Computed values

With BEEF-vdW, we obtain for the neutral Ti vacancy in tetragonal titanium(II) telluride (TiTe) (I41md, No. 109) (36-atom simulation cell, Te-rich chemical potentials) an energy of formation of -0.10 eV.

Calculations on the (11-20) surface of trigonal Th2N2S (P-3m1, No. 164) (film 4.0 angstroms in thickness) with DFT-HSE06 yield a surface energy of 1.17 J/m².

With HSE06+D3(BJ), we obtain for monoclinic palladium fluoride (PdF5) (C2/c, No. 15) a calculated energy band gap of 0.00 eV.

Calculations on the (010) surface of triclinic niobium(IV) oxide (NbO2) (P-1, No. 2) (film 8.6 angstroms in thickness) with PBEsol+DMFT yield a largest local d moment surviving at long times in the paramagnet of 0.080 μ_B and a largest instantaneous d-shell moment m_inst of 1.466 μ_B.

With DFT-PBEsol, we obtain for P substituting for N (site 2 of 5) in Hf4Ti3C2N5 (R3m) (6.67% P) a N(E) within ~0.4 eV of EF of 0.310 states/eV per atom.

With DFT-PBEsol, we obtain for a neutral Se-on-Te antisite (site 2 of 4) in Hg6ZnSe3Te4 (Cm) (42-atom cell, from the pure elements) an energy of formation of -0.17 eV.

Calculations on the (100) surface of TaAlB (Cmcm) (4.9 Å film) with DFT-HSE06 yield a calculated energy band gap of 0.00 eV.

Calculations on a (100) slab of Ta-Co-Ni compound TaCo2Ni (~9 Å thick) with DFT-HSE06 yield a magnetic moment per atom of 0.79 μB per atom.

With PET-OMat-S (machine-learned potential), we obtain for Ge on the Si site in cubic Sc3SiC (Pm-3m, No. 221) (substitution level 1/7) a substitution energy E_sub of -0.33 eV.

With DD-RSH-CAM, we obtain for Zr2SnS6 (P-3m1) a calculated largest gap near EF of 2.074 eV and a calculated E_gap (HOMO-LUMO) of 2.074 eV.

With DFT-HSE06, we obtain for Cs5CuSb2 (R-3m) a lattice parameter along the a axis of 6.504 Å, a unit-cell edge length c of 29.83 Å, a D_calc of 4.430 g/cc, a mean NN distance of 3.379 Å and a Cs–neighbour distance averaged over the 8 closest atoms of 4.014 Å.

With DFT (LDA), we obtain for the (0001) surface of rhombohedral Mg-Ir-Cu compound Mg4IrCu2 (R-3m, No. 166) (film 21.1 angstroms in thickness) a workfunction of 3.50 eV.

With DFT-r2SCAN, we obtain for Si substituting for S (site 1 of 3) in wurtzite-stannite Cu2ZnGeS4 (Pmn21) (1 in 16) a substitution energy E_sub of 2.68 eV.

Calculations on tetragonal V-Rh-Ga compound VRh2Ga (I4/mmm, No. 139) with BLYP yield a N(E) within ~0.4 eV of EF of 0.854 states/eV per atom, a spin polarization near EF of 37.12 % and a maximum local spin moment of 0.454 μ_B.

With HISS, we obtain for the (110) surface of cubic Ir-Ni-Cu-Al compound IrNiCuAl (F-43m, No. 216) (film 4.1 angstroms in thickness) a N(E) within ~0.2 eV of EF of 0.477 states/eV per atom.

With SG4, we obtain for the (110) surface of tetragonal Ta-In compound Ta3In (P4/mmm, No. 123) (film 4.8 angstroms in thickness) (remark: doubtful) a N(E) within ~0.2 eV of EF of 1.175 states/eV per atom.